First-principles data

With ωB97M-V/SMD//B3LYP-D4, we obtain for the acid hydrolysis of the Si-O bond in the silicon oxynitride cluster model Si(NH2)(OH)2-OSiH3 by aqueous H3O⁺ (associative pathway, 3 additional explicit waters, etchant concentration 1 mol/L) (remark: this method missed its lab check) a free energy of the third activated complex (H transfer) relative to the sum of the individual reactant free energies at 25 °C of 10.4 kJ/mol.

Calculations on the SnSSe-on-SnS2 bilayer, AbC AbC stacked, with the SnSSe layer ordered Se-Sn-S upward (stacking sequence read from the bottom up, capital letters denote anions, lattice-matched by strain) with rev-vdW-DF2 (remark: not checked against measurements; sensitive to the choice of valence shells) yield an interlayer spacing d (between the facing atomic planes) of 2.957 Å.

Calculations on Fe_Ta in Aurivillius-phase strontium bismuth tantalate (Cmc2_1) with HSE06 hybrid DFT (remark: may be too deep; this method missed its lab check on levels) yield a PL FWHM (300 K, electron capture, initial charge -1) of 0.84 eV.

Calculations on an O atom (bonded to C, and to Pd of the surface) of intact adsorbed HCOOH on bare (111)-oriented palladium surface (θ = 0.95 nm⁻²) with PBEsol ΔSCF on r²SCAN+rVV10 geometries yield an EB(O 1s) (EF = 0, calibrated to one experimental line) of 531.91 eV.

Calculations on HCOOH* + O* → HCOO* + OH* over Ru(10-15) at an O precoverage of 8.9 per nm² (supercell area of 1.35 nm²) with optB88-vdW//rev-vdW-DF2 (remark: not checked against measurements; the layer rearranges into a higher form than its reference, and a lower one may exist; the search may have missed a lower arrangement of the layer) yield a ΔE of reaction with adsorbates at infinite separation of -0.85 eV.

With r²SCAN ΔSCF on r²SCAN+rVV10 geometries, we obtain for an O atom (bonded to C and Si, and to Hf of the surface) of intact adsorbed Si(OEt)4 on bare (001) surface of monoclinic HfO2 (θ = 0.95 nm⁻²) (remark: its lab check passed, but had no case like this; the surface is metastable, as it has a lower form; partly dissociated, with a bond stretched by over 18%; at best metastable, as a reacted form is lower) an O 1s BE (vs. E_vac of the adsorbate-free surface, one-point calibration to experiment) of 538.00 eV, an O 1s core-level shift with respect to the substrate line of 1.95 eV, an initial-state contribution to the O 1s core-level shift relative to the substrate peak of 1.14 eV and an O 1s XPS shift due to final-state effects, measured from the substrate's own peak of 0.81 eV.

With HSE06 ΔSCF on r²SCAN geometries, we obtain for a F_O-B_Be pair in wurtzite beryllium oxide (P6_3mc) (charge 0, atom: O with 1 B at 1.45 Å and 2 Be at 1.59 to 1.60 Å, 1.5 Å from the defect) (remark: such values missed their lab check) a binding-energy shift of the O 1s photoemission peak from its position in the defect-free material of -0.60 eV.

Calculations on S-doped AlN (P63mc, 2.78% of N sites substituted, 1.3×10²¹ cm⁻³) (periodic array of neutral dopants, at the undoped r2SCAN lattice, site symmetry m) with r2SCAN meta-GGA (remark: not checked against measurements) yield an average first-shell distance around sulfur of 2.234 Å, a shortest distance from S to an atom in its first coordination shell of 2.200 Å, a longest bond distance from S to its first coordination shell of 2.290 Å, a distance of S from the ideal lattice position of 0.08 Å, a magnetic moment per dopant atom of 1 μ_B and a mean bond distance between the atom to be replaced and its first neighbours in the perfect host crystal of 1.891 Å.

Calculations on H interstitial in amorphous In-Ga-Sn-O (In:Ga:Sn = 4:1:1) (sample #3, 155 atoms) with HSE06 + transition-state theory with r²SCAN prefactors (remark: a learned potential made the glass; the activation energy is too high, to judge by measurements on In-Ga-Zn oxides; the highest saddle's energy is only estimated) yield an activation energy for defect diffusion (charge +1, 100–400 °C) of 1.28 eV and a base-10 logarithm of the diffusivity prefactor D0 in cm²/s in the +1 charge state, 100–400 °C of -1.5.

Calculations on an ordered monolayer of the carboxylic acid C7H5F9O2 (R-COOH → RCOO* + H*, R = 1H,1H,2H,2H-perfluorohexyl, H* on a surface anion) on uncoated wurtzite-phase ZnO (10-10) with BEEF-vdW on rev-vdW-DF2 geometries (remark: not checked against measurements; a small difference, which magnifies errors) yield a differential reaction energy per molecule from 1.99 to 2.39 molecules/nm² (negative = favorable) of -2.2 eV and a differential reaction energy per molecule from 2.39 to 2.98 molecules/nm² (negative = favorable) of -3.1 eV.

Calculations on one He atom in a-LaAlO3 with transition-state theory on r²SCAN on r²SCAN+rVV10 geometries (remark: not checked against measurements; a learned potential made the glass; uncertain by an order of magnitude or more; a real film may be far more permeable; in some cells the top is approximate, as no saddle converged) yield a decadic logarithm of the gas permeability coefficient in mol/(m s Pa), low-concentration limit, 25 °C, median of 5 model cells of -35.2, a decadic logarithm of the gas permeability coefficient in mol/(m s Pa), low-concentration limit, 200 °C, median of 5 model cells of -27.2 and a decadic logarithm of the gas permeability coefficient in mol/(m s Pa), low-concentration limit, 400 °C, median of 5 model cells of -23.1.

With HSE06 (partly with r²SCAN force constants) + T-matrix and Boltzmann transport, we obtain for Sb_Zn in ZnTe (zinc telluride) (F-43m) (N_defect = 1e20 cm^-3, charge state +1, free-carrier scattering omitted) (remark: the same calculation in r2SCAN missed its lab check on dopants that give free carriers; the defect's scattering is probably a little low; from a small supercell, whose images affect the defect strongly) a κL reduction at room temperature of 61 % and a defect-induced thermal resistivity at room temperature of 87 m K/kW.